First-principles data

Formula  Space group  System  Functional  Work function [eV]
Co₃Fe₅NiPt(1 1 0) surface  P4mm  thickness t = 7.7 Å  DFT-HSE06  4.63
Hf₂S₈TaZr  C2/m  two-dimensional (2D) nanosheet, 2-layer stack  HISS+SOC  5.25
YBiSe  P4/nmm  (100) surface, 6.3 Å film  DFT-r2SCAN  4.54
AlLa₂Si(1 0 0) surface  P2₁/m  thickness t = 5.8 Å  WC  3.28